DFT results

tetragonal LaOsSi3 (I4mm), after r2SCAN structural relaxation by LAK => product ρλ of resistivity and mean free path (constant mean free path, along a) 22.3 ×10⁻¹⁶ Ω m², product ρλ of resistivity and mean free path (constant mean free path, along c) 12.3 ×10⁻¹⁶ Ω m², product ρλ of resistivity and mean free path (constant mean free path, from the conductivity's mean over directions) 17.6 ×10⁻¹⁶ Ω m²
Al–ligand bond cleavage on Al-terminated γ-TiAl(110) (Al(CH3CH(CH2)CH3)2Cl* → Al(CH3CH(CH2)CH3)Cl* + CH3CH(CH2)CH3*) by optB88-vdW//rev-vdW-DF2 (remark: this method puts whole depositions too far uphill) => reaction energy (each species adsorbed separately) -0.10 eV